Calculations on MoO2Cl2 adsorbed on a full inhibitor layer of (dimethylamino)trimethylsilane (bound by SiMe3(NMe2) → SiC3H9* + C2H6N*; 0.7 per nm²) on dried amorphous SiO₂ surface exposing strained Si sites (free OH density 1.4 nm⁻²) (1.45 nm² cell, gas at 10 Pa) with transition-state theory on optB88-vdW//r2SCAN+rVV10 (remark: not checked against measurements; one patch of a glass that a learned potential made; the slab has a lower form; with estimated vibrations) yield a log10 of the equilibrium fractional coverage of the molecular (non-dissociated) precursor state at 400 °C, ignoring its reactions of -5.9.